Calculated properties

## AsGa₃P₂ (#156), +3% (0001) biaxial strain, out-of-plane dimension fixed
r²SCAN0 results
calculated band gap: 2.48 eV